ordered Hf<sub>0.5</sub>Zr<sub>0.5</sub>O<sub>2</sub> [Pc], complex of Hf-site Si and O-site C, polar orthorhombic phase, Hf and Zr in alternate (001) planes, charge +1, spin 1/2, on the O site with 2 Hf and 1 Zr at a mean 2.11 Å, about C1 symmetry, nucleus: Zr with 7 O at 2.02 to 2.87 Å and 1 C at 2.45 Å, 2.45 Å from the atom with the most spin
functional: HSE06
remark: the sign means little, as η is near 1
quadrupole coupling eQVzz/h of ⁹¹Zr: 31.3 MHz
field-gradient asymmetry η: 0.92

monoclinic ZrO2 [P21/c], Cl on O's site next to Nb on Zr's site, charge +1, spin 1/2, on the O site with 3 Zr at a mean 2.09 Å, about C1 symmetry, nucleus: Zr with 7 O at 2.05 to 2.26 Å, 3.48 Å from the atom with the most spin
functional: DD-PBE0 on HSE06 geometries
remark: not checked against measurements
quadrupole coupling eQVzz/h of ⁹¹Zr: -22.2 MHz

ZrSiO4 [I41/amd], Y on Zr's site next to interstitial H, charge -1, spin 1/2, about C1 symmetry, nucleus: Zr with 8 O at 2.16 to 2.35 Å and 1 H at 2.55 Å, with the most spin
functional: DD-PBE0 on HSE06 geometries
remark: not checked against measurements; this charge is never the stable one
quadrupole coupling eQVzz/h of ⁹¹Zr: -49.1 MHz